Computed values

kotulskite (PdTe) [P6₃/mmc], dilute Nb dopant by DFT-r2SCAN (remark: it replaces Pd; with a chemical potential of -0.49 eV for the replaced atom) => enthalpy of solution from the pure element 0.01 eV
Mg₂InSbN₄(110) surface [Pmn2₁], InN-terminated, with MgN beneath by DFT-r2SCAN => energy of occupied surface states above the valence band maximum 0.23 eV, average surface stress (fxx + fyy)/2 (positive in tension) -0.4 N/m
Rb₂TbYO₄ [P3̄m1], Tb_Y center, in the growth that favours it most by r²SCAN with HSE06 band edges => formation energy in the 0 charge state with the Fermi level at the valence band maximum 0.02 eV
AgSb₂F₁₂(001) surface [P1̄], F-terminated, with F and SbF beneath, from the bulk band edges by DFT-HSE06 (remark: The electron affinity lies outside the usual range, so it may be wrong) => CBM depth below vacuum 8.61 eV
ordered ZnTe₀.₂Se₀.₈(100) surface [I4̄m2], Zn₅TeSe₄-terminated, with Zn₅TeSe₄ beneath by DFT-r2SCAN => specific surface energy 0.39 J m-2
Sr₂CoTaO₆(100) surface [Fm3̄m], CoTaO₄-terminated, with Sr₂O₂ beneath, from the bulk band edges by r²SCAN+U => ionization energy 6.43 eV
Dy₃InS₆(010) surface [Pnnm], Dy-terminated, with S and S beneath, from the bulk band edges by DFT-r2SCAN (remark: 4f levels left out) => CBM depth below vacuum 3.80 eV
Na [Im-3m], (211) surface, ending in half a plane of Na over Na by DFT-r2SCAN => specific surface energy 0.26 J m-2 [measured: Na (bcc, Im-3m): mean surface energy 0.273 J/m² (polycrystal, ultrasonic measurement)]
cubic Y₂O₃, V_O-F_O pair by DFT-r2SCAN (remark: F_O–v_O(-1) has rearranged away from the named sites) => pair binding energy for F_O′ + V_O× ⇌ (F_O–V_O)′ (> 0 is attractive) 0.05 eV
Cu₂Mg₇O₉(12̄1) surface [P1̄], terminated by 2 O, with Cu₂Mg₇O₅ beneath, from the bulk band edges by DFT-r2SCAN => ionization energy 4.44 eV
BaAu₂O₄(001) surface [I4₁/a], terminated by a half-occupied layer of Au, with 2 O beneath by DFT-r2SCAN => outward relaxation of surface Au atoms relative to the slab center -0.86 angstrom
C₇H₈CuIN₂O(010) surface [P1̄], terminated by H (out of CH), with 2 H, C, H, CO, C, CNH₂, C, C (out of CH) and CH beneath by r²SCAN+rVV10 => specific surface energy 0.18 J m-2
Hf₂ON₂ [I4/mmm], N_O center by r²SCAN with HSE06 band edges => unpaired-spin count for q = 0 1, unpaired-spin count for q = -1 0.00
ordered Zr₀.₅Ti₀.₅S₂ [C2/m], V_S center, site 4i at 0.12 0 0.77 by r²SCAN+rVV10 with HSE06 band edges (remark: further charges may be stable) => ZPL position for hole capture by a center of charge +1 0.93 eV, relaxation energy for hole capture in charge state +1 0.26 eV, avg. phonon energy (h⁺ capture at q = +1) 33 meV, lower bound on the HR factor for hole capture at charge +1 7.8, ΔEb (classical, nonradiative hole capture, q = +1) 0.43 eV, luminescence peak if a centre of charge +1 captures a hole radiatively 0.67 eV
MgAs₂ [I4₁22], Se_As center, in the growth that favours it most by r²SCAN with HSE06 band edges => formation energy in the +1 charge state with the Fermi level at the valence band maximum 0.72 eV, formation energy in the 0 charge state with the Fermi level at the valence band maximum 1.96 eV, formation energy in the -1 charge state with the Fermi level at the valence band maximum 3.36 eV, formation energy in the -2 charge state with the Fermi level at the valence band maximum 5.29 eV, formation energy in the -3 charge state with the Fermi level at the valence band maximum 6.83 eV
Ti₂TeSe₆ [C2/m] by DFT-HSE06 => calculated monolayer bandgap Eg 0.71 eV
Cu₆NbVTe₈ [P4̄2m], Gd_Cu center, site 2g at 0 0 0.25 by r²SCAN+rVV10 with HSE06 band edges (remark: further charges may be stable) => number of unpaired electrons outside 4f shells in charge state +2 0.00, number of unpaired electrons outside 4f shells in charge state +1 1
RuPS [P2₁/c], Hᵢ center by r²SCAN with HSE06 band edges => unpaired-spin count for q = +1 0.00, unpaired-spin count for q = 0 1, unpaired-spin count for q = -1 0.00
Ni₃Mo₂O₈(SeO₃) [P1̄], (010) surface plane, terminated by a half-occupied layer of O, with Se beneath by r²SCAN+U => outward relaxation of surface O atoms relative to the slab center 0.03 angstrom
HfZr₂NiRh₂Al₃(011) surface [Amm2], Al-terminated, with ZrNiAl, Al, Rh and Hf beneath by DFT-r2SCAN => vacuum work function 4.12 eV
Na₂SnO₃(001) surface [C2/c], terminated by a half-occupied layer of Na, with 3 O beneath, from the bulk band edges by DFT-r2SCAN => CBM depth below vacuum -0.54 eV
ordered Cd₀.₅Zn₀.₅S [P4̄m2], Li_Zn center by r²SCAN with HSE06 band edges (remark: further charges may be stable) => unpaired-spin count for q = 0 1, unpaired-spin count for q = -1 0.00
zircon-type ScPO4 [I41/amd], Mn on Sc's site by r²SCAN with HSE06 band edges => (0/+) CTL above the VBM 1.07 eV, (0/+) CTL below the CBM 5.62 eV, (-/0) CTL above the VBM 2.05 eV, (-/0) CTL below the CBM 4.65 eV
clinoenstatite (MgSiO3) [P21/c], O vacancy, site 4e at 0.39 0.22 0.51, in the growth that favours it most by r²SCAN with HSE06 band edges (remark: further charges may be stable) => formation energy in the +2 charge state with the Fermi level at the valence band maximum -4.96 eV, formation energy in the 0 charge state with the Fermi level at the valence band maximum 1.35 eV, formation energy in the -1 charge state with the Fermi level at the valence band maximum 7.95 eV, formation energy in the -2 charge state with the Fermi level at the valence band maximum 14.92 eV